DFT results

formula  space group  system  theory  remark  result
rhombohedral As2 In4 P1 Sb1  R3m  under biaxial strain of -1.5% in the (0001) plane  PET-OMat-S (machine-learned potential)  -  strain energy per atom 4.033 meV/atom; mean in-plane stress (negative in compression) -1.451 GPa
orthorhombic Al2 In1 N8 Sc3 Y2  Pmm2  applied [100]–[010] shear of +3.6%  MACE-MPA-0 (machine-learned potential)  -  strain energy per atom 6.426 meV/atom; shear stress σ<sub>s</sub> 4.839 GPa
rhombohedral Fe2 Mn1 Si1  R-3m  under biaxial strain of -0.75% in the (11-20) plane  MACE-MPA-0 (machine-learned potential)  -  strain energy per atom 1.617 meV/atom; mean in-plane stress (negative in compression) -3.236 GPa
hexagonal Ge3 Sn1  P6<sub>3</sub>mc  uniaxially strained by +3% along [0001], zero transverse strain  GFN1-xTB (tight binding)  -  strain energy per atom 8.073 meV/atom; uniaxial stress σ (positive in tension) 3.168 GPa
chalcopyrite CuInSe2  I-42d  +2.25% uniaxial strain along [110], other dimensions held  GGA-PBE  -  strain energy per atom 3.271 meV/atom; uniaxial stress σ (positive in tension) 1.893 GPa
VW2N3  R32  -2.4% biaxial strain in the (0001) plane  PET-OMat-S (machine-learned potential)  -  strain energy per atom 26.26 meV/atom; mean in-plane stress (negative in compression) -18.56 GPa
orthorhombic Ge1 O4 Si1  Cmmm  uniaxial strain ε = -1.2% along [100]  rigid-ion Morse (force field)  -  strain energy per atom 1.426 meV/atom; uniaxial stress σ (positive in tension) -4.364 GPa
trigonal Al2 Mo1 N4 W1  P3m1  uniaxial strain ε = -0.75% along [0001]  SevenNet-0 (machine-learned potential)  -  strain energy per atom 0.548 meV/atom; uniaxial stress σ (positive in tension) -1.988 GPa
rhombohedral ferric sulfide  R-3c  uniaxial strain ε = -3% along [0001]  PET-MAD-S 1.6 (machine-learned potential)  -  strain energy per atom 4.042 meV/atom; uniaxial stress σ (positive in tension) -3.314 GPa
orthorhombic O16 Si3 Sn9  C222  under biaxial strain of -1.5% in the (001) plane  PET-MAD-S 1.6 (machine-learned potential)  -  strain energy per atom 3.815 meV/atom; mean in-plane stress (negative in compression) -2.886 GPa
La2FeAlO6  R-3  +0.75% biaxial strain in the (0001) plane  CHGNet 0.3.0 (machine-learned potential)  not the ground state  strain energy per atom 1.106 meV/atom; mean in-plane stress (negative in compression) 1.944 GPa
cubic sodium hydride  Fm-3m  uniaxial strain ε = -1.2% along [001]  PET-OMat-S (machine-learned potential)  -  strain energy per atom 0.247 meV/atom; uniaxial stress σ (positive in tension) -0.486 GPa
δ-Pd2Al3  P-3m1  +1.5% biaxial strain in the (11-20) plane  PET-OMat-S (machine-learned potential)  -  strain energy per atom 4.873 meV/atom; mean in-plane stress (negative in compression) 3.141 GPa
rhombohedral Ge1 Si1  R-3m  under biaxial strain of +0.75% in the (0001) plane  PW91  -  strain energy per atom 1.354 meV/atom; mean in-plane stress (negative in compression) 1.327 GPa
tetragonal Ba1 Ca1 O6 Ti2  P4/mmm  under biaxial strain of +4.5% in the (001) plane  GGA-PBEsol  -  strain energy per atom 49.44 meV/atom; mean in-plane stress (negative in compression) 13.71 GPa
tetragonal Al1 N2 Sc1  P4/mmm  under biaxial strain of +1.6% in the (100) plane  PBE+D2  -  strain energy per atom 7.768 meV/atom; mean in-plane stress (negative in compression) 7.752 GPa
orthorhombic Ba2 O6 Sn1 Ti1  Pmm2  uniaxial strain ε = +1.6% along [001]  rigid-ion Morse (force field)  doubtful  strain energy per atom 1.808 meV/atom; uniaxial stress σ (positive in tension) 2.652 GPa
monoclinic tantalum diarsenide  C2/m  under biaxial strain of +1.6% in the (010) plane  PW91  -  strain energy per atom 8.787 meV/atom; mean in-plane stress (negative in compression) 4.587 GPa
yttrium zirconate pyrochlore  -  under biaxial strain of -1.6% in the (001) plane  GGA-PBEsol  -  strain energy per atom 7.379 meV/atom; mean in-plane stress (negative in compression) -5.798 GPa
rhombohedral Au1 Pd1  R-3m  (10-10)-plane biaxial strain: +2.25%, cell clamped out of plane  EAM (force field)  -  strain energy per atom 17.71 meV/atom; mean in-plane stress (negative in compression) 7.471 GPa
Al3V3N8  P-6  +1.5% shear strain between [1-100] and [0001]  LDA  -  strain energy per atom 0.370 meV/atom; shear stress σ<sub>s</sub> 0.646 GPa
orthorhombic Ag1 Au1 Te1  Cmcm  uniaxial strain ε = -4.5% along [001]  GGA-PBE  -  strain energy per atom 3.997 meV/atom; uniaxial stress σ (positive in tension) -1.161 GPa
tetragonal BTO  P4mm  uniaxial strain ε = +1.2% along [110]  SevenNet-l3i5 (machine-learned potential)  -  strain energy per atom 1.321 meV/atom; uniaxial stress σ (positive in tension) 2.628 GPa
σ-nickel(II) pyrophosphate  -  under biaxial strain of -1% in the (001) plane  PET-OMat-S (machine-learned potential)  not the ground state  strain energy per atom 1.271 meV/atom; mean in-plane stress (negative in compression) -1.937 GPa
tetragonal B1 Ge1 Li1 O4  I-4  applied [110]–[001] shear of +4.5%  GGA-PBE  -  strain energy per atom 4.855 meV/atom; shear stress σ<sub>s</sub> 3.332 GPa
rutile SnO2  P42/mnm  +2% biaxial strain in the (001) plane  GGA-PBE  doubtful  strain energy per atom 7.446 meV/atom
hexagonal Ca1 Cu1 P1  P6<sub>3</sub>/mmc  uniaxial strain ε = +3% along [0001]  PET-OMAD-S (machine-learned potential)  -  strain energy per atom 3.811 meV/atom; uniaxial stress σ (positive in tension) 2.324 GPa
anatase-type ZrO2  I41/amd  +1% biaxial strain in the (001) plane  SevenNet-0 (machine-learned potential)  -  strain energy per atom 2.033 meV/atom; mean in-plane stress (negative in compression) 2.171 GPa
Mg3Zn5O8  P3m1  +3% uniaxial strain along [1-100]  rigid-ion Morse (force field)  -  strain energy per atom 3.078 meV/atom; uniaxial stress σ (positive in tension) 2.815 GPa
cubic perovskite CsHgCl<sub>3</sub>  -  uniaxial strain ε = +0.75% along [110]  MACE-MPA-0 (machine-learned potential)  -  strain energy per atom 0.161 meV/atom; uniaxial stress σ (positive in tension) 0.218 GPa
tetragonal Br1 Cl1 Li6 O2  P4/mmm  under biaxial strain of -2% in the (001) plane  MACE-MPA-0 (machine-learned potential)  -  strain energy per atom 3.536 meV/atom; mean in-plane stress (negative in compression) -2.333 GPa
LiNbO3-type magnesium metasilicate  -  under biaxial strain of -1.2% in the (0001) plane  MACE-MPA-0 (machine-learned potential)  -  strain energy per atom 4.320 meV/atom; mean in-plane stress (negative in compression) -6.775 GPa